First-principles data

Within r2SCAN+rVV10, the band of the bend of OH bonded to B and Hf (mixed with the bend of OH bonded to Hf and Si; the lower in wavenumber of 2 such; one mode per cell) at the reacting site after the step B-O-H* + HfCl4 → B-O-HfCl3* + HCl (earlier: BCl3 binds at O-H and loses Cl as HCl, then H2O replaces the grafted group's Cl with OH, releasing HCl (twice)) on SiO<sub>2</sub>(101) (α-cristobalite, 4.9 single silanols/nm²) (computational cell 1.6 nm² in area) (remark: such values missed their lab check in r2SCAN+rVV10; the product may have lower forms) is found to have a harmonic vibrational wavenumber ν̃ of 513 cm⁻¹ and a harmonic wavenumber with deuterium substituted for hydrogen of 399 cm⁻¹.
The band of the antisymmetric C-H stretch of CH3 bonded to C (mixed with the antisymmetric C-H stretch of CH2 bonded to C and Zn; the lower in wavenumber of 2 such; 3 modes per cell) at the reacting site after the step ZnEt2 → ZnEt* + Et* on Ru(0001), with a quarter layer of O in hcp hollows (2×2) (1.0 nm² cell) was studied in rev-vdW-DF2 (remark: such values missed their lab check in r2SCAN+rVV10; the product may have lower forms), where its intensity-weighted ⟨ν̃_harm⟩ equals 2968 cm⁻¹.
C on O's site next to Ga on Al's site in alpha-Al2O3 in R-3c (charge +3, C1 symmetry, local vibrational mode: the 2nd highest of 2, an asymmetric O-C-O stretch) was studied in RPBE at r2SCAN's lattice (remark: its lab check passed, but had no case like this), where its ω<sub>harm</sub> equals 948 cm⁻¹.
Within r2SCAN+rVV10, a gain peak (mostly the symmetric As-H stretch of AsH2 bonded to Ge) in the infrared difference spectrum (after less before, reacting groups only, field normal to the surface, 20 cm-1 line width) of the step AsH3(g) → AsH2* + H* (at two bonded surface atoms (bare Ge and bare Ge)) on (110)-oriented silicon with hydrogen surface termination outside the reaction site (computational cell 1.3 nm² in area) (remark: the product may have lower forms) is found to have a harmonic vibrational wavenumber ν̃ of 2165 cm⁻¹.
Within r2SCAN+rVV10, the band of the Si-N stretch of NH2 bonded to Si (mixed with the motion of the slab's own bonds; the lower in wavenumber of 2 such; one mode per cell) at the reacting site after the step Ru(chd)(CO)3 → Ru(chd)(CO)2* + CO (chd = 1,3-cyclohexadiene) on β-Si<sub>3</sub>N<sub>4</sub>(0001) surface terminated with 6.0 NH<sub>2</sub> and 6.0 NH per nm² (computational cell 1.5 nm² in area) (remark: such values missed their lab check in r2SCAN+rVV10; the product may have lower forms) is found to have a harmonic vibrational wavenumber ν̃ of 809 cm⁻¹ and a harmonic wavenumber with deuterium substituted for hydrogen of 776 cm⁻¹.
Within r2SCAN+rVV10, the band of the symmetric Si-Cl stretch of Cl bonded to Si (mixed with the Si-Si stretch of Si bonded to three Cl and Si; the highest in wavenumber of 3 such; one mode per cell) at the reacting site before the step O-Si(SiCl3)Cl2* + H2O → O-Si(SiCl3)Cl(OH)* + HCl (earlier: Si2Cl6 binds at O-H and loses Cl as HCl; SiCl3 = trichlorosilyl) on amorphous InGaZnO4 with 6.9 OH per nm² (1.2 nm² cell) (remark: such values missed their lab check in r2SCAN+rVV10; one small patch, and a learned potential made the glass) is found to have a harmonic vibrational wavenumber ν̃ of 609 cm⁻¹ and a harmonic wavenumber with deuterium substituted for hydrogen of 613 cm⁻¹.
The band of the Hf-O stretch of O bonded to Hf and Si (one mode per cell) at the reacting site after the step O-H* + SiMe3Cl → O-SiMe3* + HCl on hydroxylated monoclinic HfO<sub>2</sub>(-111) with terminal and bridging OH densities of 2.3 and 2.3 nm⁻² respectively (computational cell 1.3 nm² in area) was studied in rev-vdW-DF2 (remark: such values missed their lab check in r2SCAN+rVV10; the product may have lower forms; less sure, as it couples to atoms that were held), where its harmonic vibrational wavenumber ν̃ equals 408 cm⁻¹.
Substitutional copper on the gallium site next to substitutional silicon on the gallium site (Cu<sub>Ga</sub>–Si<sub>Ga</sub>) in ZB gallium arsenide (charge -1, Cs symmetry, local vibrational mode: the 2nd highest of 3) was studied in RPBE at r2SCAN's lattice, where its harmonic vibrational frequency (64-site supercell, single k-point) equals 364 cm⁻¹.
Within DFT (PBEsol), the band of the antisymmetric Ti-Cl stretch of Cl bonded to Rh and Ti (one mode per cell) at the reacting site after the step TiCl3* → TiCl2* + Cl* (earlier: TiCl4 dissociates at its bond to Cl) on pristine Rh(111) (computational cell 1.0 nm² in area) (remark: such values missed their lab check in r2SCAN+rVV10; the product may have lower forms) is found to have a harmonic vibrational wavenumber ν̃ of 385 cm⁻¹.